r²SCAN gives Ag diffusion along the coincidence interface of Ir(111) with Ti-terminated TiN(111) (matched at 16:13 surface cells, rotated by 13.9°, TiN strained by 0.8% and 0.8%) (remark: this method missed its lab check; an idealized interface; metastable, as the host can rebuild around the defect) an energy of the pair of substitutional Ag and a vacancy on Ir sites above the most stable state of Ag there of 1.21 eV.